First-principles data

Sn$_{6}$SiGe$_{7}$ [R3m], lead dopant on a tin site ($\mathrm{Pb_{Sn}}$) (site 3 of 6), x_Pb = 16.7% | PBEsol | mean density of states in a window of roughly ±0.4 eV centred on E$_{F}$ 0.138 states/eV per atom
Al3N2As [P3m1], neutral Al vacancy (site 6 of 6), 36-atom cell, from the pure elements | r2SCAN | defect formation energy 2.2 eV
Cu$_{2}$HgSnS$_{2}$Se$_{2}$ [C2], neutral mercury monovacancy ($\mathrm{V_{Hg}}$), 32-site supercell | r2SCAN+D3(BJ)+SOC | calculated HOMO-LUMO gap 0.000 eV
V$_{15}$Co [Cmmm], manganese dopant on a vanadium site ($\mathrm{Mn_{V}}$) (site 2 of 7), x_Mn = 6.67% | SOGGA | mean density of states in a window of roughly ±0.4 eV centred on E$_{F}$ 1.326 states/eV per atom
CoAg (11$\bar{2}$0) surface [P3m1], 6.7 Å thick film | MACE-MPA-0 (machine-learned potential) | surface energy σ 1.1 J/m2
Fe$_{2}$NiAs (100) surface [I4/mmm], 5.2 Å thick film | PBEsol | net magnetization 1.4 μB/atom
KBiS2 [P-3m1], (10-10) surface, 10.5 Å film | r2SCAN | VBM depth below vacuum 5.1 eV
LiTlSe2 [I-42d], (110) surface, 4.2 Å film | LDA (remark: doubtful: it includes the strain energy of another functional's geometry) | surface energy σ 0.4 J/m2
BaCu$_{2}$Al [P6$_{3}$/mmc] | PBEsol | elastic stiffness coefficient c$_{33}$ 77.92 GPa | elastic stiffness coefficient c$_{44}$ 9.08 GPa | Poisson's ratio from the Hill-averaged bulk and shear moduli 0.330 | aggregate compressional wave velocity V$_{P}$ 3.885 km s⁻¹ | polycrystalline shear wave velocity 1.958 km s⁻¹ | Θ$_{D}$ (elastic) 232.4 K
Zr$_{5}$Pb$_{3}$ [P6$_{3}$/mcm], neutral lead on the zirconium site ($\mathrm{Pb_{Zr}}$) (5-fold site), 32-site supercell | r2SCAN+SOC | mean density of states in a window of roughly ±0.4 eV centred on E$_{F}$ 0.679 states/eV per atom
Cu$_{2}$MoSe$_{4}$ [P$\bar{4}$2m], two-dimensional (2D) nanosheet, 2-layer stack | r2SCAN+rVV10 | electron affinity (EA) 4.4 eV
PdNiZn$_{5}$ [P4/mmm], neutral nickel on the zinc site ($\mathrm{Ni_{Zn}}$) (14-fold site), 28-site supercell | r2SCAN | mean density of states in a window of roughly ±0.4 eV centred on E$_{F}$ 0.360 states/eV per atom